First-principles data

Ca2Ag2IrO6 (space group C2/m) by DFT (r2SCAN) => distance to the next valence band of its spin 0.33 eV
RbK2RuO4 (space group I-4) by DFT (r2SCAN) => distance to the next valence band of its spin 0.23 eV
C10H18CuN2O8 (space group P21/c) by r2SCAN+rVV10 => distance to the next valence band of its spin 0.10 eV
Li2MnRuO6 (space group C2) by r2SCAN+U => distance to the next valence band of its spin 0.29 eV
LiCrSi2O6 pyroxene (space group C2/c) by r2SCAN+U => distance to the next valence band of its spin 0.04 eV
Ac2HgPuO8 (space group P2/m) by DFT (r2SCAN) => distance to the next valence band of its spin 0.00 eV
Li5Ce5Si4N12 (space group P-4b2) by DFT (r2SCAN) => distance to the next valence band of its spin 0.00 eV, distance to the valence top of the other spin 2.42 eV
auerbakhite (Tl2MnAs2S5) by DFT (r2SCAN) => distance to the next valence band of its spin 0.06 eV
RbFe(CO3)2 (space group R-3) by r2SCAN+U => distance to the next valence band of its spin 0.05 eV
Ba2FeSbSe5 (space group Pnma) by r2SCAN+rVV10 => distance to the next valence band of its spin 0.00 eV
Na2MnI2Cl2 (space group C2/m) by r2SCAN+U+rVV10 => distance to the next valence band of its spin 0.21 eV
AgCuPu2O8 (space group P-1) by DFT (r2SCAN) => distance to the next valence band of its spin 0.10 eV